DFT results

## Zn4S3Te (Amm2), Bi substituting for Te, 1 in 4
r2SCAN meta-GGA results
substitution energy: 2.25 eV

## tetragonal ZnAu9Mg2 (P4/mmm), Hg substitutional on Au (Hg_Au) (site 1 of 4), 1 in 18
WC results
remark: doubtful: it includes the strain energy of another functional's geometry
substitution energy: 0.01 eV

## cubic Ga3CoSc (Pm-3m), Si substitutional on Ga (Si_Ga) (14-fold site), 1 in 18
PET-OMat-S (machine-learned potential) results
substitution energy: 0.03 eV

## Zr4PtGa (I422), Ta substituting for Zr, 1 in 16
rev-vdW-DF2 results
remark: doubtful: it includes the strain energy of another functional's geometry
substitution energy: 0.69 eV

## double perovskite NbAlSr2O6, Au substitutional on Al (Au_Al), 1 in 4
r2SCAN meta-GGA results
substitution energy: 10.79 eV

## cubic NiWTi2 (Fm-3m), Mo substitutional on Ti (Mo_Ti), 1 in 16
r2SCAN meta-GGA results
substitution energy: 0.47 eV

## wurtzite InP, Li substitutional on In (Li_In), 1 in 18
WC results
remark: doubtful: it includes the strain energy of another functional's geometry
substitution energy: 1.39 eV

## cubic Y2O3, Pd substitutional on Y (Pd_Y) (site 1 of 2), 1 in 16
optPBE-vdW results
remark: doubtful: it includes the strain energy of another functional's geometry
substitution energy: 9.29 eV

## cubic NiFe15 (Pm-3m), Co substitutional on Fe (Co_Fe) (site 4 of 4), 1 in 30
PET-OMat-S (machine-learned potential) results
substitution energy: -0.10 eV

## triclinic Zr3Hf3CN3 (P1), Sn substitutional on Zr (Sn_Zr) (next to 2 C and 4 N), 1 in 9
BEEF-vdW results
remark: doubtful: it includes the strain energy of another functional's geometry
substitution energy: 5.47 eV

## monoclinic Cu2Ag (Cm), Zn substitutional on Cu (Zn_Cu) (site 3 of 6), 1 in 24
HSE06 hybrid DFT results
substitution energy: -0.33 eV

## SrMgAu5 (I-4m2), Pb substituting for Mg, 1 in 4
r²SCAN+rVV10 results
substitution energy: 1.29 eV

## SnGe2Si9 (Cm), Ga substituting for Sn, 1 in 4
HSE06 hybrid DFT results
remark: doubtful: it includes the strain energy of another functional's geometry
substitution energy: 0.19 eV

## tetragonal ZrS (P4/nmm), Br substitutional on S (Br_S), 1 in 16
MACE-MPA-0 (machine-learned potential) results
substitution energy: 1.98 eV

## monoclinic ordered SrZr0.5Ti0.5O3 (C2/m), Rb substitutional on Sr (Rb_Sr), 1 in 6
r2SCAN meta-GGA results
substitution energy: 5.13 eV

## tetragonal GaSrSi (I41md), Y substitutional on Sr (Y_Sr), 1 in 10
HSE06 hybrid DFT results
substitution energy: -0.84 eV

## tetragonal NiMnN2 (I-42d), Zn substitutional on Ni (Zn_Ni), 1 in 8
HSE06 hybrid DFT results
remark: doubtful: it includes the strain energy of another functional's geometry
substitution energy: -0.41 eV

## rhombohedral MoZrTi2C4 (R3m), Lu substitutional on Zr (Lu_Zr), 1 in 4
r2SCAN meta-GGA results
substitution energy: 0.76 eV

## MgY2Sn9 (P4/mmm), Ti substituting for Y, 1 in 4
DFT (PBEsol) results
substitution energy: 2.13 eV

## FeZnSn2O6 (R3), Ga substituting for Fe, 1 in 4
DFT-LDA results
remark: doubtful: it includes the strain energy of another functional's geometry
substitution energy: -1.29 eV

## Ti3Zn3N (Fd-3m), Mg substituting for Zn (6-fold site), 1 in 12
DFT (PBEsol) results
substitution energy: 1.00 eV

## hexagonal NbYN2 (P63/mmc), vanadium substitutional on Nb, 1 in 8
r2SCAN meta-GGA results
substitution energy: 1.22 eV

## trigonal ZrSc2N3 (P-3m1), Pb substitutional on Zr (Pb_Zr), 1 in 4
r²SCAN+SOC results
substitution energy: 7.76 eV

## scheelite-type MoBaO4, Lu substitutional on Mo (Lu_Mo), 1 in 4
r2SCAN meta-GGA results
substitution energy: 4.98 eV

## trigonal Cr2Ta4C3 (P3m1), W substitutional on Ta (W_Ta) (site 4 of 4), 1 in 16
HSE06 hybrid DFT results
substitution energy: 0.88 eV

## cubic InNiRhZr (F-43m), Cd substitutional on In (Cd_In), 1 in 8
HSE06 hybrid DFT results
remark: doubtful: it includes the strain energy of another functional's geometry
substitution energy: 0.67 eV

## cubic CuAu3 (Pm-3m), W substitutional on Au (W_Au), 1 in 24
HSE06 hybrid DFT results
substitution energy: 2.87 eV

## orthorhombic AlIn2BP4 (Amm2), Zn substitutional on Al (Zn_Al), 1 in 4
WC results
remark: doubtful: it includes the strain energy of another functional's geometry
substitution energy: 1.12 eV

## γ2-Al8Mn5, Mg substitutional on Al (Mg_Al) (next to 9 Al and 3 Mn), 1 in 16
DFT (PBEsol) results
substitution energy: 1.36 eV

## rhombohedral CoRuMo2Ta4 (R-3m), vanadium substitutional on Mo, 1 in 8
MACE-MPA-0 (machine-learned potential) results
substitution energy: 0.35 eV

## thortveitite-type In2Ge2O7 (C2/m), Mn substituting for Ge, 1 in 6
HSE06 hybrid DFT results
substitution energy: 1.48 eV

## RuAsP (P2/m), Sn substituting for As, 1 in 8
HSE06 hybrid DFT results
remark: doubtful: it includes the strain energy of another functional's geometry
substitution energy: 2.16 eV